Computed values

SrMg2(PO4)2 in P-3 was studied in r²SCAN, where its dNN(P–O) equals 1.51 angstrom, its dNN(Mg–O) equals 1.89 angstrom and its dNN(Sr–O) equals 2.57 angstrom. monoclinic Tl2NdSmSe4 in P2/m was studied in r2SCAN+rVV10, where its out-of-plane hole effective mass (⊥ ab) equals 0.18 mₑ, its a-axis hole mass mh,a equals 0.39 mₑ and its hole effective mass along the b axis equals 0.39 mₑ. monoclinic ordered NbGa0.5Al0.5 in P2_1/m was studied in r²SCAN, where its Nb 4d orbital occupancy per atom equals 4.3, its EF-referenced center of mass of the occupied Nb 4d partial DOS equals -2.09 eV, its Ga 4s orbital occupancy per atom equals 1.0, its EF-referenced center of mass of the occupied Ga 4s partial DOS equals -7.49 eV, its Ga 4p orbital occupancy per atom equals 2.3 and its EF-referenced center of mass of the occupied Ga 4p partial DOS equals -3.27 eV. Within r²SCAN, trigonal IrCu6Zn10 in P-31m is found to have an enthalpy of formation of -0.06 eV per atom.